r2SCAN meta-GGA gives N substituting for C (next to 3 Ta and 3 Ti) in TaTi2C3 in P-3m1 (1 in 12) a substitution energy of -1.4 eV.